Computed values

LAK on r²SCAN geometries predicts that an O atom (bonded to 2 Ga and 1 Zn; 2.29 Å from the defect) at interstitial H (charge -1; as a hydroxyl; nearest metals Zn at 2.5 Å, Ga at 2.7 Å, Ga at 2.8 Å, Zn at 2.8 Å and In at 2.9 Å) in InGaZnO4 quenched into the amorphous state at 3 K ps⁻¹ (remark: such values missed their lab check; a learned potential made the glass; metals trap two of the electrons, and in HSE06 such forms are almost never as stable as charge +1) has a nuclear quadrupole coupling constant C_Q of ¹⁷O of 4.50 MHz.